Task: estimate the r2SCAN result for Na4Mg(SCN)6 (P-31c).
Answer: N c-axis RMS displacement at 298 K 0.180 Å, square root of the mean-square displacement (MSD) of N along an axis normal to c at 298 K 0.162 Å, S c-axis RMS displacement at 298 K 0.188 Å and square root of the mean-square displacement (MSD) of S along an axis normal to c at 298 K 0.163 Å